DFT results

formula; symmetry; system; method; remark; result
Co; P6_3/mmc; O atoms dispersed at random in the lattice interstices, 3.1 defects per 100 lattice sites, initialized ferromagnetically; DFT-PBEsol; -; "closest O···O contact 4.30 angstrom; d_min(O–Co) 1.86 angstrom; closest Co···Co contact 2.26 angstrom"
H abstraction from adsorbed 1,3-CHD by the Cu(111) surface to form cyclo[CH2CHCHCHCHCH]* and H*; -; chd: 1,3-cyclohexadiene; harmonic transition-state theory on r²SCAN+rVV10//rev-vdW-DF2; the same calculation in rev-vdW-DF2 missed its lab check on barriers; "log10(k_f/s⁻¹) at 200 °C 8.2; log10(k_f/s⁻¹) at 300 °C 8.9; log10(k_f/s⁻¹) at 400 °C 9.4; log10 of the site-normalized backward rate constant in s⁻¹ at unit coverages, 300 °C 6.8; log10 of the fraction of gas-phase collisions with the surface that lead to reaction at 300 °C 0.0"